## Ba1 O3 Pb2 in Imma, orthorhombic
DFT (r2SCAN) results
directionally averaged hole effective mass (harmonic mean): 0.756 m₀

## Cs1 I2 Rb1 S6 in Pm, monoclinic
LAK results
remark: doubtful
directionally averaged hole effective mass (harmonic mean): 1.428 m₀

## As4 Be1 Sn2 Zn1 in I-4, tetragonal
hybrid DFT (HSE06) results
directionally averaged hole effective mass (harmonic mean): 0.147 m₀

## P4 Ru1 Sn4 in P1, triclinic
DFT (PBEsol) results
directionally averaged hole effective mass (harmonic mean): 0.727 m₀

## Ag2 Na4 O1 Rb2 S3 in Pm, monoclinic
DFT (PBEsol) results
remark: doubtful: it relaxed to a cell whose proportions differ from the given one's by over 8%
directionally averaged hole effective mass (harmonic mean): 3.370 m₀
G_VRH: 5.88 GPa
VRH-averaged elastic modulus E: 15.85 GPa
highest Γ-point phonon frequency of the simulation cell: 575.3 1/cm
energy of mixing ΔE_mix (reference states: RbNa₂AgO₂ and RbNa₂AgS₂, both in space group Pnnm): 18.12 meV atom⁻¹
Poisson's ratio from the Hill-averaged bulk and shear moduli: 0.347

## CdGaSbTe in R3m
mBJ results
directionally averaged hole effective mass (harmonic mean): 0.143 m₀

## La1 O5 Pd2 Y1 in Pm, monoclinic
DFT (PBEsol) results
remark: doubtful
directionally averaged hole effective mass (harmonic mean): 4.518 m₀

## Cd2 Mg2 S1 Se3 in P3m1, trigonal
DFT (r2SCAN) results
directionally averaged hole effective mass (harmonic mean): 0.472 m₀

## Cs2K2BeAs2 in R-3m
SCAN results
directionally averaged hole effective mass (harmonic mean): 1.603 m₀

## Be1 Hg3 S3 Te1 in R3m, rhombohedral
SOGGA results
remark: doubtful
directionally averaged hole effective mass (harmonic mean): 0.840 m₀

## F6 In1 Nb1 in Fm-3m, cubic
DFT (r2SCAN) results
directionally averaged hole effective mass (harmonic mean): 1.137 m₀

## Al1 Cd1 Ga1 Na2 Se8 Zn3 in P1, triclinic
DFT (PBEsol) results
directionally averaged hole effective mass (harmonic mean): 0.405 m₀
G_VRH: 14.96 GPa
VRH-averaged elastic modulus E: 40.59 GPa
Poisson's ratio from the Hill-averaged bulk and shear moduli: 0.357
longitudinal wave speed cL in a polycrystal: 3.878 km/s

## CsMgSbBr6 in P312
DFT (r2SCAN) results
remark: doubtful
directionally averaged hole effective mass (harmonic mean): 7.511 m₀

## RaAuSF in P4/nmm
DFT (PBEsol) results
directionally averaged hole effective mass (harmonic mean): 0.422 m₀

## In4 O1 S1 Te4 in Imm2, orthorhombic
hybrid DFT (HSE06) results
remark: doubtful
directionally averaged hole effective mass (harmonic mean): 0.290 m₀

## Cs1 Li2 Rb1 S2 in P4mm, tetragonal
DFT (PBEsol) results
directionally averaged hole effective mass (harmonic mean): 1.072 m₀
G_VRH: 14.90 GPa
VRH-averaged elastic modulus E: 36.79 GPa
C11: 49.81 GPa
C12: 11.38 GPa